Simulation summary

| Compound | Symmetry | System | Method | Remark | Result |
|---|---|---|---|---|---|
| Cu | Fm-3m | free-standing 3.1 nm thick (111) film, 15 atomic layers, with 9 N atoms/nm² adsorbed in an ordered layer on the top face, 300 K, current along [10-1] | RPBE on rescaled r2SCAN geometries | not checked against measurements | ballistic conductance per width G/W at -0.2 eV relative to the Fermi level 31.1 G₀/nm; ballistic conductance per width G/W at -0.1 eV relative to the Fermi level 31.8 G₀/nm; ballistic conductance per width G/W at +0.1 eV relative to the Fermi level 32.2 G₀/nm; ballistic conductance per width G/W at +0.2 eV relative to the Fermi level 31.0 G₀/nm |
| cubic iridium | Fm-3m, cubic | freestanding 1.09 nm (110) film, 8-atomic-layer slab, ordered F adsorption on the top side at a coverage of 9.5 × 10¹⁴ atoms/cm², conduction along [001] at 300 K | PBEsol on rescaled r2SCAN geometries | not checked against measurements; functionals differ widely on its moments | Sharvin conductance per unit width 12.6 G₀/nm; ballistic conductance per unit area 0.898 ×10¹⁵ S/m²; area-normalized ballistic conductance relative to bulk 0.436; electrical conductivity normalized to the bulk value for the same constant relaxation time 0.194 |